First-principles data

| formula | symmetry | case | method | remark | lattice thermal conductivity in its best direction at 300 K by the Boltzmann equation in r2SCAN [W/(m K)] | mean lattice thermal conductivity with one isotope of each element at 300 K by the Boltzmann equation in r2SCAN [W/(m K)] | lattice thermal conductivity along a at 300 K by the Boltzmann equation in r2SCAN [W/(m K)] | lattice thermal conductivity along b at 300 K by the Boltzmann equation in r2SCAN [W/(m K)] | lattice thermal conductivity along c at 300 K by the Boltzmann equation in r2SCAN [W/(m K)] |
|---|---|---|---|---|---|---|---|---|---|
| Mg3VS4 | Pm-3m | temperature: 300 | r2SCAN+rVV10 | without scattering by spins | 22.92 | 23.70 | 22.92 | 22.92 | 22.92 |